First-principles data

[HSE] V_Si near the nitrided SiO₂/4H-SiC interface on the polar faces, 3.2 Å into 4H-SiC from interface 1, Si face (0001) of 4H-SiC against nitrided SiO₂ (remark: one site in one model; this method missed its lab check): (-2/-3) charge transition level above the VBM of 4H-SiC = 2.77 eV